Calculated properties

DFT-r2SCAN predicts that Ta$_{9}$Zn$_{2}$Pd$_{25}$ [Cm] (close pair) has a shortest Zn···Zn pair distance d$_{min}$ of 2.811 angstrom.